## zinc-blende BP(110) surface in F-43m, film thickness 6.4 Å
DFT-HSE06 results
VBM depth below vacuum: 6.26 eV

## Ge3Si3N8 in P31c, Sb substituting for Ge, 1 in 6
DFT-r2SCAN results
substitution energy E_sub: 3.90 eV